At the r2SCAN ΔSCF on r2SCAN+rVV10 geometries level, a C atom (bonded to 3 H and C; C-C 1.53 Å) of intact adsorbed AlEt3 on (-111)-oriented monoclinic ZrO2 after surface hydroxylation (4.5 × 10¹⁴ OH/cm² in bridging sites) (coverage 0.75 per nm²) (remark: not checked against measurements; a bond of the surface opens) shows a C 1s core-level shift with respect to C bound to 3 H and one C in gas-phase triethylaluminum of -1.07 eV, an initial-state contribution to the C 1s core-level shift relative to C bonded to 3 H and C in gaseous AlEt3 of 0.12 eV and a final-state relaxation contribution to the C 1s core-level binding-energy shift vs. gaseous AlEt3 (C bonded to 3 H and C) of -1.19 eV.